{"compound": "Mg4Zn3O7", "space_group": "I4/mmm", "method": "PBEsol", "elastic tensor component C33 [GPa]": 276.4, "elastic tensor component C44 [GPa]": 112.1, "Poisson's ratio (Voigt–Reuss–Hill average)": 0.261, "longitudinal wave speed cL in a polycrystal [km/s]": 7.747, "transverse wave speed cT in a polycrystalline solid [km/s]": 4.409, "θD^el [K]": 688.3}
{"compound": "MgMoTeO6", "space_group": "P312", "method": "mBEEF", "remark": "doubtful", "effective mass of electrons [m0]": 1.83}
{"compound": "MgIn2Se2S2", "space_group": "P1", "method": "r2SCAN", "formation enthalpy [eV/atom]": -0.98}
{"compound": "TaRuNiCu", "space_group": "Pmmm", "system": "-1.6% biaxial strain in the (001) plane", "method": "r2SCAN", "V/N [Å³/atom]": 13.0}
{"compound": "Cs2SnH6", "space_group": "P-3m1", "method": "r2SCAN", "formation enthalpy [eV/atom]": -0.10}
{"compound": "ordered AlTe0.5Se0.5", "space_group": "C2", "method": "PBEsol", "formation enthalpy [eV/atom]": -0.32}
{"compound": "LiTaIrAl", "space_group": "F-43m", "system": "at 12 GPa", "method": "vdW-DF3-opt1", "computed band gap [eV]": 0.30}
{"compound": "NbRhCo4", "space_group": "F-43m", "method": "PET-OMat-S (machine-learned potential)", "formation enthalpy [eV/atom]": -0.15}
{"compound": "ordered PdAl0.5Ga0.5", "space_group": "P4/mmm", "method": "PET-OMat-S (machine-learned potential)", "elastic tensor component C44 [GPa]": 59.41, "Poisson's ratio (Voigt–Reuss–Hill average)": 0.374, "longitudinal wave speed cL in a polycrystal [km/s]": 4.673, "transverse wave speed cT in a polycrystalline solid [km/s]": 2.097, "θD^el [K]": 286.7}
{"compound": "RaPdBr6", "space_group": "R-3m", "method": "HLE17", "computed direct band gap [eV]": 0.225}
{"compound": "BaSrLaCa3", "space_group": "I4/mmm", "method": "HSE06", "density of electronic states g(E) within roughly 0.4 eV on either side of the Fermi level [states/eV per atom]": 1.240, "Voigt–Reuss–Hill shear modulus [GPa]": 9.04, "Hill Young's modulus EH [GPa]": 22.66, "Γ-point frequency of the computational cell's topmost phonon branch [cm-1]": 149.0, "mixing energy relative to BaSr2Ca3 and BaLa2Ca3 in the P4/mmm structure [meV/atom]": 26.70, "Poisson's ratio (Voigt–Reuss–Hill average)": 0.253}
{"compound": "MgZn3Se4", "space_group": "Pm", "method": "GW (G0W0@HSE06)", "computed direct band gap [eV]": 3.225}
{"compound": "FeIr3", "space_group": "P4/mmm", "system": "+1.5% biaxial strain in the (001) plane", "method": "PBEsol+SOC", "net magnetic moment μ [Bohr magnetons per atom]": 0.00}
{"compound": "KLiGa2S4", "space_group": "I-4", "method": "PBEsol", "lowest q = 0 optical phonon frequency ν_opt (minus sign if imaginary) [cm-1]": 81.71, "relative permittivity εr (electronic contribution, averaged over directions)": 4.941, "mean long-wavelength refractive index": 2.223, "birefringence (ne − no)": -0.060}
{"compound": "Ag2PtCuAl2", "space_group": "C2", "method": "AM05", "remark": "doubtful: the cells may differ in a second way, such as a distortion that only some of them made, so their differences needn't come from the stated change", "V/N [Å³/atom]": 15.0}
{"compound": "LuBiO3", "space_group": "R-3", "system": "at 4 GPa", "method": "PBE0", "computed direct band gap [eV]": 4.300}
{"compound": "FeCo2Ga4", "space_group": "I4/mmm", "method": "LDA", "highest spin moment of any atom [Bohr magnetons]": 0.000}
{"compound": "TiPtHg", "space_group": "P4/nmm", "system": "on the lattice of TiPtAu", "method": "r2SCAN", "average nearest-neighbor distance ⟨dNN⟩ [Å]": 2.659, "⟨dNN⟩ (Hg site, 14-fold coordination) [Å]": 3.024}
{"compound": "NaNiCl3", "space_group": "R-3", "method": "PBEsol+U+SOC", "remark": "doubtful", "harmonic mean of the directional hole effective masses [m0]": 2.501}
{"compound": "PtSi", "space_group": "Pm-3m", "system": "on the lattice of RuSi", "observed": "unstrained PtSi (B31, Pnma): band gap 0 eV (a metal, no gap)", "method": "rev-vdW-DF2", "computed band gap [eV]": 0.00}
{"compound": "Ti2Pt2GePb", "space_group": "R3m", "method": "rev-vdW-DF2", "V/N [Å³/atom]": 19.7}
{"compound": "Pd5Sn7", "space_group": "I4mm", "system": "-4.5% uniaxial strain along [100]", "method": "r2SCAN", "cell parameter along the c axis [Å]": 6.739, "calculated density [g/cm^3]": 9.045, "average nearest-neighbor distance ⟨dNN⟩ [Å]": 2.661, "shortest bond length from Pd to its first coordination sphere [Å]": 2.560, "maximum first-shell bond length around palladium [Å]": 3.240, "mean transverse normal strain [%]": 1.781}
{"compound": "PdAuZn", "space_group": "I4mm", "method": "PBEsol", "lowest q = 0 optical phonon frequency ν_opt (minus sign if imaginary) [cm-1]": 97.56}
{"compound": "Mg2Cd3HgTe6", "space_group": "P3m1", "method": "PBEsol", "lowest q = 0 optical phonon frequency ν_opt (minus sign if imaginary) [cm-1]": 15.96, "directionally averaged lattice thermal conductivity κL at 300 K [W/mK]": 2.333, "isotopically pure lattice thermal conductivity κ_pure at 300 K, averaged over x, y and z [W/mK]": 2.365}
{"compound": "RbYIn2I6", "space_group": "R3", "method": "HSE06", "computed band gap [eV]": 2.83}
{"compound": "Ti3WRu4", "space_group": "Pmmm", "method": "PET-MAD-S 1.6 (machine-learned potential)", "lowest q = 0 optical phonon frequency ν_opt (minus sign if imaginary) [cm-1]": 84.52}
{"compound": "Mg2SiGeO6", "space_group": "C2/m", "method": "PBEsol", "relative permittivity εr (electronic contribution, averaged over directions)": 3.715, "mean long-wavelength refractive index": 1.927}
{"compound": "CuCdScS3", "space_group": "Cm", "method": "HISS", "computed band gap [eV]": 3.06}
{"compound": "CaCoAgGe2", "space_group": "F222", "method": "PET-OMat-S (machine-learned potential)", "V/N [Å³/atom]": 18.8}
{"compound": "VIrSi", "space_group": "F-43m", "method": "r2SCAN", "lowest q = 0 optical phonon frequency ν_opt (minus sign if imaginary) [cm-1]": 257.4, "directionally averaged lattice thermal conductivity κL at 300 K [W/mK]": 44.34, "isotopically pure lattice thermal conductivity κ_pure at 300 K, averaged over x, y and z [W/mK]": 44.97}
{"compound": "PtTiNb2S8", "space_group": "P3m1", "system": "+2.4% biaxial strain in the (0001) plane, other dimensions held", "method": "LDA", "density of electronic states g(E) within roughly 0.4 eV on either side of the Fermi level [states/eV per atom]": 0.430, "strain energy [meV/atom]": 13.69, "mean in-plane normal stress in the tension-positive convention [GPa]": 4.824}
{"compound": "Cu2HgBr3I", "space_group": "P1", "method": "GFN1-xTB (tight binding)", "remark": "doubtful", "harmonic mean of the directional hole effective masses [m0]": 3.931}